Simulation summary

LiCo2GaO4 (I-42m) by PBEsol+DMFT => long-time d-shell moment in the paramagnet (maximum over sites) 2.855 Bohr magnetons, max. instantaneous d moment 2.881 Bohr magnetons
Sr2NiSi3 (#25) by PBEsol+DMFT => long-time d-shell moment in the paramagnet (maximum over sites) 0.051 Bohr magnetons, max. instantaneous d moment 0.920 Bohr magnetons, quasiparticle mass renormalization 1.083
Ta3W4Ti (#25) by PBEsol+DMFT => long-time d-shell moment in the paramagnet (maximum over sites) 0.121 Bohr magnetons, max. instantaneous d moment 1.586 Bohr magnetons, quasiparticle mass renormalization 1.024
BaSrCuO2Se (#139), +1.5% (001) biaxial strain, out-of-plane dimension fixed by PBEsol+DMFT => long-time d-shell moment in the paramagnet (maximum over sites) 0.010 Bohr magnetons, max. instantaneous d moment 0.305 Bohr magnetons, quasiparticle mass renormalization 1.001
CaRhP (I41md) by PBEsol+DMFT => long-time d-shell moment in the paramagnet (maximum over sites) 0.051 Bohr magnetons, max. instantaneous d moment 1.104 Bohr magnetons, quasiparticle mass renormalization 1.071
TiNbO4 (#119), uniaxial strain ∥ [001]: -2% by PBEsol+DMFT => long-time d-shell moment in the paramagnet (maximum over sites) 0.615 Bohr magnetons, max. instantaneous d moment 1.345 Bohr magnetons, quasiparticle mass renormalization 2.179
Co2AgAl (#156), uniaxial [1-100] strain of +2%, laterally clamped by PBEsol+DMFT => long-time d-shell moment in the paramagnet (maximum over sites) 1.330 Bohr magnetons, max. instantaneous d moment 1.794 Bohr magnetons, quasiparticle mass renormalization 3.142
TiTa2VC3 (#160) by PBEsol+DMFT => long-time d-shell moment in the paramagnet (maximum over sites) 0.350 Bohr magnetons, max. instantaneous d moment 1.841 Bohr magnetons, quasiparticle mass renormalization 1.180
Ba2Co3IrCu2 (Pm) by PBEsol+DMFT => long-time d-shell moment in the paramagnet (maximum over sites) 1.008 Bohr magnetons, max. instantaneous d moment 1.635 Bohr magnetons, quasiparticle mass renormalization 2.656
V3Mo3Au2 (#155), in the unit cell of V3Mo3Ni2 by PBEsol+DMFT => long-time d-shell moment in the paramagnet (maximum over sites) 0.363 Bohr magnetons, max. instantaneous d moment 1.877 Bohr magnetons, quasiparticle mass renormalization 1.312
HfZrRuZn (I4/mmm) by PBEsol+DMFT => long-time d-shell moment in the paramagnet (maximum over sites) 0.088 Bohr magnetons, max. instantaneous d moment 1.475 Bohr magnetons, quasiparticle mass renormalization 1.050
ordered Zr0.5Ti0.5Cl3 (#225) by PBEsol+DMFT (remark: not the ground state) => long-time d-shell moment in the paramagnet (maximum over sites) 1.906 Bohr magnetons, max. instantaneous d moment 2.082 Bohr magnetons
NiAu2In4 (#166), in the unit cell of PdAu2In4 by PBEsol+DMFT => long-time d-shell moment in the paramagnet (maximum over sites) 0.060 Bohr magnetons, max. instantaneous d moment 0.971 Bohr magnetons, quasiparticle mass renormalization 1.100
LiCo2Si (Fm-3m) by PBEsol+DMFT => long-time d-shell moment in the paramagnet (maximum over sites) 0.103 Bohr magnetons, max. instantaneous d moment 1.333 Bohr magnetons, quasiparticle mass renormalization 1.377
AgMnO2 (C2/m), +1% biaxial strain in the (100) plane by PBEsol+DMFT (remark: not the ground state) => long-time d-shell moment in the paramagnet (maximum over sites) 3.901 Bohr magnetons, max. instantaneous d moment 3.978 Bohr magnetons
Cr3Si (#225) by PBEsol+DMFT => long-time d-shell moment in the paramagnet (maximum over sites) 0.651 Bohr magnetons, max. instantaneous d moment 2.116 Bohr magnetons, quasiparticle mass renormalization 1.649
TiZr2S3Se3 (#156) by PBEsol+DMFT => long-time d-shell moment in the paramagnet (maximum over sites) 0.041 Bohr magnetons, max. instantaneous d moment 1.431 Bohr magnetons
wolframite-type NiMoO4, uniaxial strain ∥ [100]: -2.4% by PBEsol+DMFT (remark: not the ground state) => long-time d-shell moment in the paramagnet (maximum over sites) 1.831 Bohr magnetons, max. instantaneous d moment 1.883 Bohr magnetons
FeGaSi (F-43m) by PBEsol+DMFT => long-time d-shell moment in the paramagnet (maximum over sites) 0.434 Bohr magnetons, max. instantaneous d moment 1.708 Bohr magnetons, quasiparticle mass renormalization 1.454
ordered Fe2Sb0.5As0.5 (#74) by PBEsol+DMFT => long-time d-shell moment in the paramagnet (maximum over sites) 2.472 Bohr magnetons, max. instantaneous d moment 2.702 Bohr magnetons
ZrPd2Ag (#139) by PBEsol+DMFT => long-time d-shell moment in the paramagnet (maximum over sites) 0.008 Bohr magnetons, max. instantaneous d moment 0.727 Bohr magnetons, quasiparticle mass renormalization 1.005
Fe5Ir (#12) by PBEsol+DMFT => long-time d-shell moment in the paramagnet (maximum over sites) 1.989 Bohr magnetons, max. instantaneous d moment 2.456 Bohr magnetons
VPt3 (Pm-3m), +1.5% uniaxial strain along [001] by PBEsol+DMFT => long-time d-shell moment in the paramagnet (maximum over sites) 1.371 Bohr magnetons, max. instantaneous d moment 2.219 Bohr magnetons, quasiparticle mass renormalization 2.128
TaV2MoO6 (#146), 2.5 GPa by PBEsol+DMFT => long-time d-shell moment in the paramagnet (maximum over sites) 2.723 Bohr magnetons, max. instantaneous d moment 2.867 Bohr magnetons